Simulation summary

Cmcm ZrSi2(010) on Fm-3m Cu(100) by r2SCAN+rVV10 → work of separation 4.22 J/m², shortest distance across 2.38 Å, contact potential -0.164 eV
Pm-3n Nb3Au(100) on Fm-3m MgS(100) by r2SCAN+rVV10 (remark: this method failed a lab check: work of separation) → work of separation 1.44 J/m²
trigonal Te(10-10) grown on orthorhombic InVO4(010) by r2SCAN+rVV10 → work of separation 0.461 J/m², shortest distance across 2.97 Å, interface dipole -1.19 eV
TiO2(100) [P42/mnm] grown on orthorhombic GeSe(100) by r2SCAN+rVV10 → work of separation 0.305 J/m², shortest distance across 2.80 Å, interface dipole 0.785 eV
tetragonal RuO2(110) grown on cubic SrTiO3(100), coincidence cell 2 by r2SCAN+rVV10 (remark: this method failed a lab check: work of separation) → work of separation 1.60 J/m²
rhombohedral HgIn(01-12) grown on hexagonal AlB2(10-11) by r2SCAN+rVV10 → work of separation 1.10 J/m², shortest distance across 2.45 Å, contact potential -0.452 eV
W(110) [Im-3m] grown on trigonal BaMg2Sb2(0001), coincidence cell 2 by r2SCAN+rVV10 (remark: this method failed a lab check: work of separation) → work of separation 1.90 J/m²
tetragonal CuGaS2(110) grown on orthorhombic Sr2SnS4(010), coincidence cell 2 by r2SCAN+rVV10 → work of separation 0.694 J/m², shortest distance across 2.34 Å, interface dipole 1.64 eV
Re(0001)/TaN-terminated Ta2N(11−21) by r2SCAN+rVV10 → work of separation 4.71 J/m², work of adhesion (at most twice the metal's surface energy) 4.71 J/m², contact angle 62.1 degrees, spacing 2.22 Å
Fm-3m PbSe(100) on Fm-3m MgO(100), fit 2 by r2SCAN+rVV10 → work of separation 0.438 J/m², shortest distance across 2.81 Å, interface dipole 0.390 eV
cubic Ag(111) grown on monoclinic TaAs2(100), coincidence cell 3 by r2SCAN+rVV10 → work of separation 1.87 J/m², shortest distance across 2.55 Å, contact potential -0.487 eV
trigonal Se(10-10) grown on orthorhombic BaCu2Se2(101) by r2SCAN+rVV10 → work of separation 0.507 J/m², shortest distance across 2.54 Å, interface dipole -0.378 eV
orthorhombic MoO3(100) grown on rhombohedral Ag3AsSe3(11-20) by r2SCAN+rVV10 → work of separation 0.288 J/m², shortest distance across 2.33 Å, interface dipole 1.23 eV
bilayer NbNiTe5 by r2SCAN+rVV10 (remark: this method failed a lab check: work of separation) → work of separation 0.359 J/m²
tetragonal TiSb2(101) grown on cubic TiC(100) by r2SCAN+rVV10 → work of separation 1.44 J/m², shortest distance across 2.05 Å, contact potential -0.157 eV
monoclinic CuNbO3(110) grown on tetragonal SnO2(110) by r2SCAN+rVV10 → work of separation 1.77 J/m², shortest distance across 2.07 Å, interface dipole -0.0402 eV
orthorhombic TiGe2(010) grown on cubic DyH2(110), coincidence cell 3 by r2SCAN+rVV10 → work of separation 1.75 J/m², shortest distance across 1.82 Å, contact potential 2.83 eV
rhombohedral Bi2Te2Se(0001) grown on cubic BaO(100) by r2SCAN+rVV10 → work of separation 0.386 J/m², shortest distance across 3.37 Å, interface dipole 1.53 eV
P63/mmc Ti(0001) on P63/mmc Mg(0001), fit 4 by r2SCAN+rVV10 → work of separation 2.56 J/m², shortest distance across 2.77 Å, contact potential 0.870 eV
orthorhombic BaSiN2(010) grown on cubic BaO(100) by r2SCAN+rVV10 → work of separation 0.637 J/m², shortest distance across 2.67 Å, interface dipole -0.193 eV
cubic Na(110) grown on monoclinic Al2O3(100) by r2SCAN+rVV10 (remark: this method failed a lab check: work of separation) → work of separation 0.291 J/m²
tetragonal AlInAs2(100) [zincblende (110)] grown on orthorhombic Ba2ZnAs2(110), coincidence cell 2 by r2SCAN+rVV10 → work of separation 0.750 J/m², shortest distance across 2.49 Å, interface dipole 2.13 eV
tetragonal Hf3Te2(001) grown on trigonal Ag2BaS2(0001) by r2SCAN+rVV10 (remark: this method failed a lab check: work of separation) → work of separation 0.547 J/m²
orthorhombic Cu3Al(001) grown on monoclinic NbTe2(20-1) by r2SCAN+rVV10 → work of separation 0.917 J/m², shortest distance across 2.52 Å, contact potential -0.179 eV
tetragonal Cu2ZnGeTe4(001) grown on cubic GeTe(100) by r2SCAN+rVV10 → work of separation 0.656 J/m², shortest distance across 2.71 Å
cubic CuI(110) grown on rhombohedral Al2O3(0001) by r2SCAN+rVV10 → work of separation 0.442 J/m², shortest distance across 1.91 Å, interface dipole 0.253 eV
orthorhombic FeAs2(010) grown on tetragonal Zr3GeO8(101) by r2SCAN+rVV10 → work of separation 0.887 J/m², shortest distance across 1.83 Å, interface dipole 0.876 eV
cubic K2Te(111) grown on cubic CoCr2O4(111) by r2SCAN+rVV10 → work of separation 1.03 J/m², shortest distance across 2.46 Å, interface dipole -2.57 eV
Pm-3m ThTe(110) on I4/mcm Co2B(101) by r2SCAN+rVV10 → work of separation 3.13 J/m², shortest distance across 2.51 Å, contact potential -1.88 eV
cubic Pt(110) grown on cubic Li2S(111) by r2SCAN+rVV10 (remark: this method failed a lab check: work of separation) → work of separation 1.33 J/m²
R-3c Al2O3(0001) on F-43m InP(111)B by r2SCAN+rVV10 → work of separation 1.14 J/m², shortest distance across 2.11 Å, interface dipole 0.273 eV
cubic MgPd(100) grown on tetragonal BiOBr(001) by r2SCAN+rVV10 (remark: this method failed a lab check: work of separation) → work of separation 0.690 J/m²